Ta10NbPd [Cmmm]
functional: DFT-r2SCAN
magnetization M: 0.00 μ_B/atom

trigonal Ti2W2Pt2C3(0001) slab [P-3m1, #164]
functional: DFT-r2SCAN
WF: 4.79 eV

orthorhombic HgSi2O4(101) slab [Imma, #74]
functional: DFT-r2SCAN
remark: may be polar
γ_surf: 1.13 J/m²

Cs2RbLuH6 [I4/m]
functional: DFT-r2SCAN
calculated density: 3.95 g/cm^3
ΔE vs. competing phases: 36 meV atom⁻¹
atomisation energy per atom: 2.44 eV atom⁻¹

Si3As4Te12 [I-43d]
functional: r2SCAN+rVV10
V/N: 42.4 Å3/atom

orthorhombic TaI2Cl2 [Immm, #71]
functional: r2SCAN+rVV10
heat of formation: -1.11 eV atom⁻¹

K2MgMo3O8 [R3m]
functional: DFT-r2SCAN
heat of formation: -2.20 eV atom⁻¹

CaCoPt4AuSn [Pmmn], (001) surface
functional: DFT-r2SCAN
r2SCAN-calculated energy of nondissociative adsorption of H2O: -0.77 eV

skutterudite-type FeAs3
functional: DFT-r2SCAN
calculated electronic band gap: 0.00 eV

orthorhombic Y4C5(100) slab [Pbam, #55]
functional: r2SCAN+rVV10
γ_surf: 1.58 J/m²

ThMg34B70 [P6/m]
functional: DFT-PBEsol
V/N: 9.6 Å3/atom

triclinic HgSn13Se26 [P-1, #2]
functional: r2SCAN+rVV10
calculated electronic band gap: 0.00 eV